First-principles data

When breakdown of CH2C(C)C(CHC)CHCHCC already adsorbed on ruthenium (10-11) into CCHCCHCHCC* and CH2CC* is calculated with harmonic transition-state theory on RPBE//rev-vdW-DF2, the log10 k_f(200 °C) in s⁻¹ is 3.1, the log10 k_f(300 °C) in s⁻¹ is 4.7, the log10 k_f(400 °C) in s⁻¹ is 5.8 and the log10 of the reverse rate constant in s⁻¹ at 300 °C, per site at unit coverages is 0.6.
When breakdown of SiF(CH3)3 already adsorbed on molybdenum (110) into SiF(CH3)2* and CH3* is calculated with harmonic transition-state theory on optB88-vdW//rev-vdW-DF2 (remark: the same calculation in rev-vdW-DF2 missed its lab check on barriers; a lower path, on which other bonds change too, may exist), the log10 k_f(200 °C) in s⁻¹ is -4.1, the log10 k_f(300 °C) in s⁻¹ is -1.3, the log10 k_f(400 °C) in s⁻¹ is 0.7, the log10 of the reverse rate constant in s⁻¹ at 300 °C, per site at unit coverages is -7.4 and the log10 γ at 300 °C, γ = reaction probability per gas-surface collision is -11.7.